DFT results

Ba₂NpTiS₆ [#225] was studied in r²SCAN+rVV10, where its neptunium site moment equals 2.78 μB and its titanium site moment equals 0.06 μB.
Within DFT (r2SCAN), RbNaHgF₆ [#149] is found to have a K/μ of 2.84, a longitudinal acoustic velocity of 2.82 km/s, a transverse wave speed c_T of 1.38 km/s, an average elastic wave velocity v_m of 1.55 km/s, a θ_Debye of 172 K and a glass limit of κ_lat of 0.43 W/m·K.
Gd₄SiCl₆ [#55] was studied in r²SCAN+rVV10, where its magnetic moment per atom equals 0.00 μB/atom.
Within hybrid DFT (HSE06), Ca₂PtIrO₆ [#12] is found to have a computed energy gap of 1.51 eV.